Benchmark for Hf2Cd (I4/mmm)

### Lattice constant a
| source | value | notes |
|---|---|---|
| GGA-PBE | 3.096 Å | calculated |
| GGA-PBEsol | 3.037 Å | calculated |
| experiment | 3.27 Å | MoSi2 type |

### Lattice constant c
| source | value | notes |
|---|---|---|
| GGA-PBEsol | 13.52 Å | calculated |
| GGA-PBE | 13.75 Å | calculated |
| experiment | 11.88 Å | MoSi2 type |